MACE-MPA-0 (machine-learned potential) predicts that Pb$_{5}$S$_{3}$Te$_{2}$ (R$\bar{3}$m) has a volume of 30 Å³ per atom.
DFT (PBEsol) gives RhCu$_{4}$Al$_{5}$ (P4/m) a volume of 13 Å³ per atom.
r2SCAN meta-GGA predicts that Al$_{4}$InAs$_{2}$Sb$_{3}$ (Cm) has a volume of 28 Å³ per atom.
DFT (PBEsol) predicts that CaHgO2 (P63/mmc) has a volume of 17 Å³ per atom.
PET-OMat-S (machine-learned potential) gives ZnIn$_{2}$Se$_{2}$S$_{2}$ (Cmm2) a volume of 27 Å³ per atom.
PET-OMat-S (machine-learned potential) gives L12 CoNi$_{3}$ (Pm$\bar{3}$m) a volume of 11 Å³ per atom.
DFT (PBEsol) predicts that Sr$_{2}$Pd$_{6}$Ga (C2/m) has a volume of 19 Å³ per atom.
r²SCAN+rVV10 predicts that URuB$_{4}$ (Cmmm) has a volume of 10 Å³ per atom.
DFT (PBEsol) gives Cs$_{2}$PdSb$_{2}$ (Cmcm) a volume of 38 Å³ per atom.
HSE06 hybrid DFT predicts that Sc$_{4}$AgAuHgAl (C2/m) has a volume of 20 Å³ per atom.
r2SCAN meta-GGA gives MnCoFe$_{6}$Ni$_{16}$ (Cmmm) a volume of 11 Å³ per atom.
EAM (force field) gives Ti$_{4}$FeNi (Cmmm) a volume of 15 Å³ per atom.